Calculations on a (2 1 0)-oriented surface of CoSi2 (cobalt disilicide) [Fm-3m] (C1 (fluorite) structure, 15.4 Å slab, 1×1 relaxed cell, cleavage between planes spaced 0.59 Å, asymmetric slab with Co outermost on one face and Si on the other, Si-terminated face, deeper Si site at 2.26 Å below the top atom) with r2SCAN meta-GGA (remark: r2SCAN probably overstates the clean faces' magnetism) yield an outward displacement from the ideal bulk position of 0.00 Å, a displacement parallel to the surface from the ideal bulk site of 0.05 Å, a partial charge from Bader analysis of 0.67 e and a minimum Si-Co distance of 2.29 Å.
Calculations on w-Al0.67Sc0.33N:(Hf,C) with Hf substituting 8.33% of cations and C substituting 8.33% of anions (σ = 0, Al28Sc16Hf4C4N44 SQS (one configuration), homogeneous P reversal, wurtzite → h-BN-like → inverted wurtzite) with r²SCAN+rVV10 (remark: not checked against measurements) yield a polarization switching barrier of 70.5 meV per formula unit, an E_reversed − E_initial (dopants fixed in place) of 15.5 meV per formula unit and a half the switched polarization along c of 92.8 μC/cm².
With HSE06 on r²SCAN geometries, we obtain for an extra La atom in borosilicate glass with four B to 15 Si (charge state q = +3, electron chemical potential at midgap, average over the cells' most stable sites) (remark: not checked against measurements; the glass is a bond-switching model) a dissolution energy with respect to a free La atom of -3.97 eV.
Calculations on Li on Zn's site next to a vacancy of O in wurtzite ZnO [P63mc] (charge 0, spin 1/2, about Cs symmetry, nucleus: O with 4 Zn at 1.95 to 1.99 Å, 1.95 Å from the atom with the most spin, mean of 2 alike) with HSE06 hybrid DFT (remark: this charge is never the stable one) yield an isotropic hyperfine parameter a for ¹⁷O of -20.3 MHz, an anisotropic ¹⁷O hyperfine coupling constant b (A∥ = a + 2b) of -3.74 MHz, an e²qQ/h for ¹⁷O of -0.88 MHz, a quadrupole asymmetry parameter of 0.34, a Voronoi spin population of the atom of 0.024 electrons and a net s-electron spin within the atom's projector augmented-wave sphere of 0.002 electrons.
Calculations on gaseous B(NMe2)2 (name: bis(dimethylamido)boron) with G0W0@ωB97X-D3(BJ)//ωB97X-D3(BJ) (remark: not checked against measurements) yield an ionization energy of occupied level 1, counted from the highest, degenerate levels grouped of 6.8 eV, an ionization energy of occupied level 2, counted from the highest, degenerate levels grouped of 8.5 eV, an ionization energy of occupied level 3, counted from the highest, degenerate levels grouped of 8.8 eV, an ionization energy of occupied level 4, counted from the highest, degenerate levels grouped of 9.8 eV, an ionization energy of occupied level 5, counted from the highest, degenerate levels grouped of 10.0 eV and an ionization energy of occupied level 6, counted from the highest, degenerate levels grouped of 12.8 eV.
Calculations on interstitial B at the coincidence interface of Si-terminated CoSi2(111) with Ta-terminated WC-type TaN(0001) (one solute atom per 0.86 nm², matched at 7:12 surface cells, rotated by 10.9°, TaN strained by -2.2% and -2.2%) with r2SCAN meta-GGA (remark: not checked against measurements; an idealized interface, with no sites tried inside the TaN; it's nearly two separate defects in one place; on the faces it's nearly two separate defects; the conductor would break within itself first) yield a free-surface segregation energy from its most stable form, which pushes one Co off its site into an interstice, in bulk CoSi2 (negative if bound) (solute on the TaN fracture surface) of -0.63 eV.
Calculations on an O vacancy with added H near the interface of HfO2/SiO2 on Si(001) (model 2) (1.0 Å into the amorphous SiO2 from interface 1, the upper (001) face of Si against SiO2) with HSE06 hybrid DFT (remark: one site in one model) yield a net spin polarization N↑ − N↓ in charge state -1 of 0.00 μ_B, a length of the shortest bond formed by the H atom, with Si, charge state -1 of 1.454 Å and an IAO-based partial atomic charge on H at total charge -1 of -0.17 e.
Calculations on Co substituting for Zr in m-zirconia (charge +1, spin 2, about C1 symmetry, nucleus: O with 1 Co at 1.92 Å and 2 Zr at 2.08 to 2.09 Å, 1.92 Å from the atom with the most spin) with r²SCAN on HSE06 geometries (remark: a lower, rearranged state exists; the ground state is unsure) yield an e²qQ/h for ¹⁷O of -6.29 MHz and a Voronoi spin population of the atom of -0.062 electrons.
With PBEsol on r²SCAN geometries, we obtain for an added Y atom in a-Si2N2O (charge state +1, averaged over cells) (remark: not checked against measurements; a learned potential made the glass; the guest binds to a flaw of the glass in some cells; a lower path may be missing; the glass settles at the lowest site, which raises the barrier) a diffusion barrier for 10 Å of travel starting at the global-minimum site of 4.61 eV.
Calculations on a H–Zr defect pair (H_i–Zr_Al) in α-alumina [R-3c] (charge -2, spin 1, about C3 symmetry, nucleus: O with 4 Al at 1.84 to 2.00 Å, 3.21 Å from the atom with the most spin, mean of 3 alike) with HSE06 hybrid DFT yield a smallest-magnitude principal value of the ¹⁷O hyperfine tensor of -8.39 MHz, an intermediate-magnitude principal value of the ¹⁷O hyperfine tensor of -8.57 MHz, an oxygen-17 hyperfine interaction tensor eigenvalue farthest from zero of -11.0 MHz and a core-polarization contribution to the ¹⁷O isotropic hyperfine coupling constant of 0.34 MHz.
With r2SCAN meta-GGA, we obtain for hcp-Ru STGB (11-21)[1-100] with Ga solute (replacing Ru at the grain-boundary plane, solute density 1/0.84 nm⁻²) (remark: this method missed its lab check) a segregation energy relative to a substitutional site in bulk Ru (negative = favorable segregation) of -0.57 eV.
Calculations on the first transition state of OH⁻-driven Si-O bond cleavage in water for Si(CH3)(OH)2-OSiH3, a cluster representing low-k organosilicate glass (OSG) (1 further explicit water, etchant at 1 mol/L, associative path; at this point: Si-O forms and H transfer) with B3LYP-D4/C-PCM yield an internuclear distance of the scissile Si–O bond to the leaving group of 1.700 Å, an absolute value of the imaginary frequency of 185 cm^-1, an incipient Si–O bond length of 2.342 Å and an angle θ between the incipient bond and the bond to the leaving group (LG) of 173 °.
Calculations on the B adsorbate on a stepped Ir(211) slab (B areal density 1.4 nm⁻², minimum-energy site) with rev-vdW-DF2 yield a B height above the topmost atoms of the clean surface of 0.04 Å, a B–Ir NN distance of 2.10 Å and a B Bader charge of 0.28 e.
Calculations on an F atom (bonded to C; F-C 1.37 Å; one of 4 alike) of intact adsorbed hexafluorobutadiene on clean Ge(100)-p(2×2) with buckled dimers (coverage 0.78 × 10¹⁴ cm⁻²) with r²SCAN on r²SCAN+rVV10 geometries yield a F Bader charge (ground state) of -0.67 e, a QTAIM charge of F in the presence of the core hole, including the hole's charge of 0.04 e, a Bader electron gain ΔN of the adsorbate in response to core ionization (overestimates the transferred charge) of 0.34 and a range (max − min) of F 1s shifts over like atoms in the initial-state approximation of 0.40 eV.
With HSE06 ΔSCF on r²SCAN+rVV10 geometries, we obtain for a surface Si atom (bonded to 2 Si and Ge, and to N of the adsorbate; 0.7 Å below the adsorbate-free surface's top heavy atom) beside intact adsorbed N2H4 on (100)-oriented Si0.5Ge0.5 with a bare surface (tilted dimers, p(2×2) superstructure) (coverage 0.82 × 10¹⁴ cm⁻²) (remark: one random arrangement of the alloy) a binding energy Eb of the silicon 2p3/2 level with respect to the vacuum level of the surface without adsorbates (calibrated to one measured line) of 104.83 eV and a Si 2p3/2 binding energy shift relative to the substrate peak of 0.60 eV.
With DFT (PBEsol), we obtain for the band of the N-H stretch of hydrogen-bonded NH2 bonded to Si (the lower in wavenumber of 2 such; one mode per cell) at the reacting site after the step N-Hf(NH2)(NMe2)2* + NH3 → N-Hf(NH2)2(NMe2)* + HNMe2 (earlier: Hf(NMe2)4 binds at N-H and loses NMe2 as HNMe2, then NH3 replaces the grafted group's NMe2 with NH2, releasing HNMe2) on β-Si3N4(0001) with 6.0 NH2 and 6.0 NH per nm² (1.5 nm² cell) (remark: another conformer than in r2SCAN+rVV10; the product may have lower forms) an average length of the stretching bonds of 1.040 Å.